First-principles data

compound; space group; case; method; remark; result
Ca2LaRuO6; R-3; Ir substitutional on Ru (Ir(Ru)), 1 in 4; DFT (PBEsol); doubtful: the moment doesn't fit the electron count, so bands are partly filled on this k-mesh; "spectral reflectance at 589 nm 26.80 %; index of refraction at 589 nm 2.941; optical extinction coefficient at a wavelength of 589 nm 0.734; index of refraction at 193 nm 2.302; optical extinction coefficient at a wavelength of 193 nm 1.298"
calcium diselenite (CaSe2O5); C2/c; (001) surface plane, 5.4 Å film; HSE06 hybrid DFT; -; "nearest-neighbor distance averaged over all atoms 1.758 angstrom; film thickness measured between the outermost atomic centers 4.585 angstrom; shortest interatomic distance 1.643 angstrom"